Simulation summary

Task: estimate the r²SCAN result for a defect pair of a fluorine interstitial defect and boron at a substitutional site (Fᵢ–B_Si) in diamond cubic silicon (Fd3̄m) (charge 0, C1 but nearly Cs symmetry, local vibrational mode: the highest of 4, mainly a stretch of Si-B).
Answer: harmonic wavenumber ν̃ 682 cm^-1, harmonic frequency calculated in the 64-atom host supercell with one k-point 664 cm^-1, harmonic vibrational frequency with the defect's ¹¹B replaced by ¹⁰B 709 cm^-1 and harmonic frequency with one ²⁸Si atom 1.77 Å from the defect's F replaced by ³⁰Si 679 cm^-1